We ran PET-OMat-S (machine-learned potential) on Y6Zn3Si2Ge [C2/m] and found that its ΔEf is -0.52 eV/atom.
When the (001) surface of K2VBr6 [C2/m] (11.8 Å film) is calculated with r²SCAN, the conduction band minimum below the vacuum level is 5.55 eV.
We ran GGA-PBEsol on ScVFe2(110) [P4/mmm] (8.2-Å-thick slab) and found that its density of states N(E) averaged over approximately EF ± 0.2 eV is 0.988 states/eV per atom.
When a neutral vacant carbon site (site 3 of 5) in MgC5P2H16O9Cl2 [P-1] (70-atom supercell) is calculated with HSE06+D3(BJ), the theoretical widest gap in the density of states around EF is 6.288 eV and the theoretical HOMO-LUMO energy gap ΔEHL is 6.288 eV.
When LaGdCd6 [P-6m2] is calculated with r²SCAN, the density of states N(E) averaged over approximately EF ± 0.4 eV is 0.586 states/eV per atom, the spin polarization near the Fermi level is -4.90 %, the maximum site-projected spin moment is 7.302 μB and the alloy formation enthalpy from the P63/mmc parent compounds GdCd3 and LaCd3 is 7.897 meV per atom.
We ran HSE on the (001) surface of CoGa2 [Cmcm] (17.2 Å film) and found that its theoretical energy band gap is 0.00 eV.
When the neutral aluminum self-interstitial in Sr2In2Al [C2/m] (30-atom supercell) is calculated with GGA-PBEsol, the density of states N(E) averaged over approximately EF ± 0.4 eV is 0.504 states/eV per atom.
When SnPt3S8 [P2/m] is calculated with HSE06+D3, the average layer-to-layer distance is 5.524 Å.